Simulation summary

FeZn2 [Cmcm], (001)-oriented surface, 4.2 Å thick film | DFT-HSE06 (remark: doubtful) | density of states within about 0.2 eV of the Fermi level 0.315 states/eV per atom
VRu3 [Pm-3m], (111) surface, 6.5 Å film | DFT-r2SCAN | density of states within about 0.2 eV of the Fermi level 1.331 states/eV per atom
In3Te [P4/mmm], (110)-oriented surface, 8.3 Å thick film | DFT-PBEsol (remark: doubtful) | density of states within about 0.2 eV of the Fermi level 0.300 states/eV per atom
Fe4NiAl5 [P4/mmm], (110) surface, 8.1 Å film | BEEF-vdW | density of states within about 0.2 eV of the Fermi level 0.769 states/eV per atom | spin polarisation near the Fermi level -44.32 % | largest spin moment on one atom 2.081 μB